DFT results

orthorhombic NbB(010) grown on rhombohedral Bi4Te3(01-15) by r2SCAN+rVV10 => shortest film–substrate distance 2.75 Å, interface dipole Δ 0.181 eV